Formula, Case, Method, Remark, Segregation energy from the film's middle (negative if favorable) [eV per Hf]
Pca2_1 ZrO2 (100) slab in vacuum (6 cation layers), "polar c axis, 1×2 cell, bare, Hf-doped with 1 Hf replacing Zr per 51 Å² cell, dopants in the second cation layer", r²SCAN on r²SCAN+rVV10 geometries, the same calculation in r2SCAN+rVV10 missed its lab check; the doped film is only metastable; the doped film is only metastable with the dopants in the middle, 0.011